DFT results

- α-Mg2V2O7 [P21/c], at 600 K: DFT (r2SCAN) median free path ℓ of the phonons that carry heat 21 nm, κ-weighted median phonon speed 3.8 km/s, median lifetime of heat-carrying phonons 4.4 ps
- LaOI [P4/nmm], at 600 K: r2SCAN+rVV10 median group velocity of heat-carrying phonons along the direction of lowest thermal conductivity 0.68 km/s, median τph (heat carriers, lowest-κ direction) 6.0 ps